Calculated properties

crystal & space group & case & method & magnetic moment per atom [μ_B/atom] \\
\hline
Co5Al4Si & P4/mmm & - & r2SCAN meta-GGA & 0.17 \\
HoSCl & Pmmn, no. 59 & at 8 GPa & DFT-LDA & 1.33 \\
PuF3 & P63/m & - & DFT (PBEsol) & 1.25 \\
BaMnOsO₆ & P-31m, no. 162 & - & TASK & 0.28 \\
Mn₃FeSn₂F₁₂ & C2, no. 5 & - & rev-vdW-DF2+U & 1.06 \\
La₂Rh₄FeP₃ & P-4m2, no. 115 & - & rMGGAC & 0.29 \\
Co₄Ni & Immm, no. 71 & +2% biaxial strain in the (100) plane, other dimensions held & vdW-DF-cx & 1.42 \\
PtIrNi & P3m1, no. 156 & - & r2SCAN meta-GGA & 0.58 \\
Fe₅Co₆In & Immm, no. 71 & +0.8% biaxial strain in the (001) plane & r2SCAN meta-GGA & 2.08 \\
Nb₂V₂S₅Se₃ & P3m1, no. 156 & at 3 GPa & HSE06+D3(BJ) & 0.18 \\
MnRu₂PtNi₄ & P4/mmm, no. 123 & - & DFT (PBEsol) & 0.21 \\
Co3Si & Cmcm & - & SOGGA11 & 0.72 \\